Simulation summary

formula & case & method & remark & IR band intensity per simulation cell (electric field along the surface normal) [km/mol] \\
\hline
β-Si$_3$N$_4$(0001) with surface densities of 6.0 nm⁻² for NH$_2$ and 6.0 nm⁻² for NH & band of the N-H stretch of weakly hydrogen-bonded NH bonded to Hf and Si (one mode per cell) at the reacting site after the step N-H* + Hf(NMe2)4 → N-Hf(NMe2)3* + HNMe2, 1.5 nm² cell & rev-vdW-DF2 & not checked against measurements; the product may have lower forms & 5.0 \\
Q³ α-cristobalite SiO$_2$(101) surface (4.9 SiOH nm⁻²) & band of the O-H stretch of hydrogen-bonded OH bonded to Si (one mode per cell) at the reacting site before the step Hf-O-H* + SiH3(NiPr2) → Hf-O-SiH3* + HNiPr2 (earlier: HfCl4 binds at O-H and loses Cl as HCl, then H2O replaces the grafted group's Cl with OH, releasing HCl (three times)), 1.6 nm² cell & r2SCAN+rVV10 & not checked against measurements & 250 \\
otherwise adsorbate-free Si(001)(2×1) & band of the antisymmetric Si-H stretch of SiH2 bonded to two Si (one mode per cell) at the reacting site before the step SiH2* → Si* + H2(g) (bridging the two atoms of one dimer (Si and Si)), 2.4 nm² cell & r2SCAN+rVV10 & not checked against measurements; this method's intensities are noisy on Si and Ge, and weak ones by twofold or more & 0.2 \\
hydroxylated monoclinic HfO$_2$($\bar{1}$11) slab carrying 2.3 bridging and 2.3 terminal OH groups per square nanometer & band of the wag of CH2 bonded to C and S (mixed with the rock of CH3 bonded to C; one mode per cell) at the reacting site after the step OH* + EtSH → SEt* + H2O, 1.3 nm² cell & r2SCAN+rVV10 & not checked against measurements; the product may have lower forms & 4.8 \\